Computed values

compound, symmetry, system, functional, lowest optical phonon at the zone centre (negative if imaginary) [cm⁻¹]
Rh2Ta, "Cmmm, #65", -1.6% biaxial strain in the (001) plane, PBEsol, 92.72